Computed values

Crystal	Symmetry	Method	Result
AlGe	P-1, #2	G0W0@r2SCAN	G0W0 electron inelastic mean free path at 5 eV 3.8 nm
SrCdSb2	P4/nmm	G0W0@r2SCAN	G0W0 electron inelastic mean free path at 5 eV 2.0 nm; τ_h at 2 eV (G₀W₀) 11.9 fs; inelastic scattering length of holes at 2 eV in the G0W0 approximation 6.8 nm
germanium ditelluride	P6_3/mmc, #194	G0W0@r2SCAN	G0W0 electron inelastic mean free path at 5 eV 1.0 nm; τ_h at 2 eV (G₀W₀) 2.1 fs; inelastic scattering length of holes at 2 eV in the G0W0 approximation 1.0 nm